Simulation summary

According to LAK on r²SCAN geometries, SnO2 (P42/mnm) with Hf on 6.25% of the Sn sites (1.7×10²¹ cm⁻³) (periodic array of neutral dopants, at the undoped r2SCAN lattice, no spin-orbit coupling) (remark: the same calculation in HSE06 missed its lab check) has a calculated change in the band gap on doping (between the host-like band edges) of 0.225 eV. At the LAK on r²SCAN geometries level, β-phase Ga$_{2}$O$_{3}$ (C2/m) at a doping level of 3.2×10²¹ cm⁻³ (Zr substituting for 8.33% of the Ga atoms) (periodic array of neutral dopants, site beside 6 O, at the undoped r2SCAN lattice, no spin-orbit coupling) (remark: the same calculation in HSE06 missed its lab check) shows a calculated change in the band gap on doping (between the host-like band edges) of 0.287 eV. At the LAK on r²SCAN+rVV10 geometries level, 2H-WS$_{2}$ (P63/mmc) with 12.5% of the W atoms replaced by Nb (2.3×10²¹ cm⁻³) (bulk layered crystal, periodic array of neutral dopants, at the undoped r2SCAN+rVV10 lattice, no spin-orbit coupling) (remark: the same calculation in HSE06 missed its lab check) shows a calculated change in the band gap on doping (between the host-like band edges) of -0.132 eV. According to r2SCAN meta-GGA, SnO2 (P42/mnm) with Mo on 6.25% of the Sn sites (1.7×10²¹ cm⁻³) (periodic array of neutral dopants, at the undoped r2SCAN lattice, no spin-orbit coupling) (remark: the same calculation in HSE06 missed its lab check; dopant states pin the Fermi level, so the carrier count is an estimate) has a calculated change in the band gap on doping (between the host-like band edges) of 0.226 eV. At the TASK on r²SCAN geometries level, hexagonal ZnO (P63mc) with Sr substituting for 2.78% of the Zn atoms (1.2×10²¹ cm⁻³) (periodic array of neutral dopants, at the undoped r2SCAN lattice, no spin-orbit coupling) (remark: the same calculation in HSE06 missed its lab check) shows a calculated change in the band gap on doping (between the host-like band edges) of 0.075 eV. At the HSE06 on r²SCAN geometries level, Ge (Fd-3m) with Tl on 1.56% of the Ge sites (6.8×10²⁰ cm⁻³) (periodic array of neutral dopants, at the undoped r2SCAN lattice, no spin-orbit coupling, conduction band edge taken at L) (remark: this method missed its lab check; the band edge that is followed isn't the host's outermost in this method) shows a calculated change in the band gap on doping (between the host-like band edges) of -0.130 eV. According to TASK on r²SCAN geometries, hexagonal ZnO (P63mc) with F substituting for 2.78% of the O atoms (1.2×10²¹ cm⁻³) (periodic array of neutral dopants, at the undoped r2SCAN lattice, no spin-orbit coupling) (remark: the same calculation in HSE06 missed its lab check) has a calculated change in the band gap on doping (between the host-like band edges) of -0.097 eV. At the LAK on r²SCAN geometries level, Tl-doped SiGe (F-43m, 7.3×10²⁰ cm⁻³, 3.12% of Si sites substituted) (ordered alloy, periodic array of neutral dopants, at the undoped r2SCAN lattice, no spin-orbit coupling) (remark: the same calculation in HSE06 missed its lab check) shows a calculated change in the band gap on doping (between the host-like band edges) of -0.195 eV. According to r2SCAN meta-GGA, heavily As-doped 4H-SiC (P6_3mc) with 2.08% substitution on the C sublattice (1.0×10²¹ cm⁻³) (periodic array of neutral dopants, site beside 4 Si (hexagonal), at the undoped r2SCAN lattice, site symmetry 3m, no spin-orbit coupling) (remark: the same calculation in HSE06 missed its lab check; another form is close in energy, and other methods may prefer it) has a calculated change in the band gap on doping (between the host-like band edges) of -0.112 eV. At the TASK on r²SCAN+rVV10 geometries level, 2H-WS$_{2}$ (P63/mmc) with 12.5% of the W atoms replaced by Ta (2.3×10²¹ cm⁻³) (bulk layered crystal, periodic array of neutral dopants, at the undoped r2SCAN+rVV10 lattice, no spin-orbit coupling) (remark: the same calculation in HSE06 missed its lab check) shows a calculated change in the band gap on doping (between the host-like band edges) of -0.166 eV. At the r2SCAN meta-GGA level, SiGe (F-43m) with 6.25% of the Ge atoms replaced by Sn (1.5×10²¹ cm⁻³) (ordered alloy, periodic array of neutral dopants, at the undoped r2SCAN lattice, no spin-orbit coupling) (remark: the same calculation in HSE06 missed its lab check) shows a calculated change in the band gap on doping (between the host-like band edges) of -0.040 eV. At the LAK on r²SCAN geometries level, Ga-doped SiGe (F-43m, 3.7×10²⁰ cm⁻³, 1.56% of Si sites substituted) (ordered alloy, periodic array of neutral dopants, at the undoped r2SCAN lattice, no spin-orbit coupling) (remark: the same calculation in HSE06 missed its lab check) shows a calculated change in the band gap on doping (between the host-like band edges) of -0.050 eV.